Simulation summary

Si at the fcc Cu Σ9 (114)[1-10] symmetric tilt GB (substitutional at the most open Cu site, one solute per 1.08 nm²) was studied in r2SCAN (remark: this method missed its lab check), where its E_seg vs. substitutional solute in bulk Cu (E_seg < 0: segregation favored) equals 0.21 eV.